Computed values

[RPBE] zirconium solute at the Σ9 (221)[1-10] coincidence-site-lattice symmetric tilt boundary in bcc molybdenum, one solute atom per 0.89 nm² (remark: the same calculation in r2SCAN missed its lab check): minimum segregation energy over all sites, relative to a substitutional site in bulk Mo (negative if bound) = -1.34 eV